DFT results

Calculations on an isolated system of one neutral gallium atom and one neutral silver atom (lowest electronic state found, positive if the Ag end is positive) with scalar-relativistic r2SCAN yield a permanent dipole moment (PDM) at R = 0.3 Å of -2.08 D, a permanent dipole moment (PDM) at R = 0.35 Å of -0.41 D, a permanent dipole moment (PDM) at R = 0.4 Å of 0.88 D, a permanent dipole moment (PDM) at R = 0.45 Å of 2.86 D, a permanent dipole moment (PDM) at R = 0.5 Å of -1.79 D and a permanent dipole moment (PDM) at R = 0.6 Å of -1.95 D.
Calculations on a C atom (in C12H33HfN4; bonded to 3 H and N; C-N 1.44 Å; one of 3 alike) of reacted Hf(NEtMe)4 (turned into C12H33HfN4 (with H from the slab, on O)) on amorphous SiO2 with 4.1 OH groups/nm² (coverage 0.69 per nm²) with HSE06 ΔSCF on r2SCAN+rVV10 geometries (remark: its lab check passed, but had no case like this; one small patch, and a learned potential made the glass; the surface is metastable, as it has a lower form; other products may be lower) yield a C 1s BE (vs. E_vac of the adsorbate-free surface, one-point calibration to experiment) of 290.04 eV.
Calculations on the reaction Cu* + Cl* + HBr(g) → CuBr* + HCl(g) at a top Cu atom (originally bonded to 4 Cl) on CuCl2(001) (1.67 nm² cell) with RPBE//r2SCAN+rVV10 (remark: not checked against measurements; a lower magnetic state may exist; its electronic state is in doubt) yield a reaction energy for uptake of the ligand of -0.08 eV.
Calculations on the aqueous cleavage of the Ge-Ge bond of GeH2(GeH3)-GeH3 (a cluster model of germanium) by acid hydrolysis with H3O⁺ (3 further explicit waters, etchant at 1 mol/L, direct path with no adduct) with LC-ωPBE-D3(BJ)/SMD//B3LYP-D4 (remark: this method missed its lab check; ωB97M-V's barriers for Ge and SiGe are far above those from measured etch rates) yield a Gibbs free energy barrier at 25 °C (largest rise from the reactants or any preceding minimum) of 201.2 kJ/mol and a log10 of the Eyring rate constant per bond (s⁻¹) at 25 °C and 1 M etchant of -22.5.